a free-standing (210) slab of antipolar orthorhombic (Pbca) Hf<sub>0.5</sub>Zr<sub>0.5</sub>O<sub>2</sub> with 8 cation layers (indices in the a, b, c = 10.0, 5.2, 5.1 Å setting, Hf/Zr alternating plane by plane, adsorbate-free) was studied in r2SCAN+rVV10 (remark: not checked against measurements), where its average bond length of 2-fold coordinated O at the surface with the lower vacuum level equals 2.00 angstrom, its average Bader charge of 2-fold cation-coordinated oxygen at the lower-vacuum-level surface equals -1.25 e, its average bond length of 3-fold coordinated O at the surface with the lower vacuum level equals 2.11 angstrom and its average Bader charge of 3-fold cation-coordinated oxygen at the lower-vacuum-level surface equals -1.31 e.
an unsupported (100) nanosheet comprising 6 cationic layers of orthorhombic Pca21-HfO<sub>2</sub> (polar c axis, 1 O adsorbed as peroxide per 25 Å² cell on each surface) was studied in r2SCAN+rVV10 (remark: not checked against measurements), where its average bond length of 2-fold coordinated surface O equals 2.00 angstrom, its average Bader charge of 2-fold coordinated surface O equals -1.24 e, its average bond length of 3-fold coordinated surface O equals 2.08 angstrom, its average Bader charge of 3-fold coordinated surface O equals -1.29 e, its average bond length of 4-fold coordinated surface O equals 2.21 angstrom and its average Bader charge of 4-fold coordinated surface O equals -1.33 e.
an unsupported (101) nanosheet comprising 8 cationic layers of orthorhombic Pca21-ZrO<sub>2</sub> (c as polar axis, N and F replacing O on the (+) and (−) surfaces respectively, 1 each per 37 Å² cell) was studied in r2SCAN+rVV10 (remark: not checked against measurements), where its mean M–(μ_2-O) bond distance on the face with positive bound charge equals 2.00 angstrom, its mean Bader partial charge on oxygen atoms bridging 2 cations at the face toward which the polarization points equals -1.25 e, its mean M–(μ_3-O) bond distance on the face with positive bound charge equals 2.14 angstrom and its mean Bader partial charge on oxygen atoms bridging 3 cations at the face toward which the polarization points equals -1.32 e.